DFT results

AlScInYO6 [R3, rhombohedral]; PBE (remark: doubtful: it includes the strain energy of another functional's geometry); ΔE_mix vs. R3 Y2ScAlO6 and R3 In2ScAlO6 8.071 meV atom⁻¹